transition-state theory on r2SCAN+rVV10 gives the reaction Hf(MeCp)2Me(OMe) → C14H19HfO* + H* (by C-H scission; Hf(MeCp)2Me(OMe) = methoxo(methyl)bis(methylcyclopentadienyl)hafnium) at a full inhibitor layer of pyridine (bound by pyridine → C5H4N* + ½ H2; 4.7 per nm²), less one molecule per cell, on bare W(110) (1.48 nm² cell, gas at 10 Pa) (remark: not checked against measurements; a product has no bond to the surface, and might desorb; the reference layer relaxed to a lower form; with estimated vibrations) a log10 of the reverse rate constant in s⁻¹ (250 °C) of 8.2.
transition-state theory on r2SCAN+rVV10 predicts that the reaction [C5H7O2]* + Hf(NMe2)4 → NMe2* + [C5H7O2]Hf(NMe2)3* (Hf(NMe2)4 = tetrakis(dimethylamido)hafnium) at a full inhibitor layer of acetylacetone (enol) (bound by Hacac → C5H7O2* + ½ H2; 3.4 per nm²), less one molecule per cell, on bare TiN(100) (1.78 nm² cell, gas at 10 Pa) (remark: not checked against measurements; other bonds change too; with estimated vibrations) has a log10 of the reverse rate constant in s⁻¹ (250 °C) of 2.2.
transition-state theory on r2SCAN+rVV10 predicts that the reaction Ru(EtCp)2 → C14H17Ru* + H* (by C-H scission, on the surface's metal atoms; Ru(EtCp)2 = bis(ethylcyclopentadienyl)ruthenium) on ruthenium (0001) surface with an ordered (2×2) oxygen adlayer in hcp hollows at 1/4 monolayer coverage (1.01 nm² surface unit cell, gas-phase pressure of 10 Pa) (remark: this method missed its lab check on sticking probabilities) has a log10 of the reverse rate constant in s⁻¹ (250 °C) of 10.1 and a log10 of the reaction probability per collision (250 °C) of 0.0.
transition-state theory on optB88-vdW//r2SCAN+rVV10 predicts that the reaction Mo(NMe2)4 → Mo(NMe2)3* + NMe2* (Mo(NMe2)4 = tetrakis(dimethylamido)molybdenum) at a full inhibitor layer of acetic acid (bound by AcOH → C2H3O* + O* + ½ H2; 3.9 per nm²), less one molecule per cell, on clean (110) facet of Mo (1.54 nm² surface unit cell, gas-phase pressure of 10 Pa) (remark: not checked against measurements; each molecule is taken to wait as the bound ion; with estimated vibrations) has a log10 of the reverse rate constant in s⁻¹ (250 °C) of 6.0.